Calculations on Zr3Ti3GaBiSb (#174) with MACE-MPA-0 (machine-learned potential) yield a shear modulus (Hill average) of 61.30 GPa, a Young's modulus (Hill average) of 156.5 GPa, a highest zone-centre vibration of the computed cell of 234.8 cm⁻¹, an energy of mixing from Zr3Ti3GaSb2 and Zr3Ti3GaBi2 in the P-62m structure of 0.390 meV/atom, a Poisson's ratio (Hill average) of 0.276 and a longitudinal speed of sound in a polycrystal of 5.171 km/s. With PET-OMat-S (machine-learned potential), we obtain for Ta3Ir (Pm-3n) a shear modulus (Hill average) of 101.9 GPa, a Young's modulus (Hill average) of 266.1 GPa, an elastic constant C11 of 448.8 GPa, an elastic constant C12 of 118.6 GPa, an elastic constant C44 of 72.95 GPa and a highest zone-centre vibration of the computed cell of 256.7 cm⁻¹.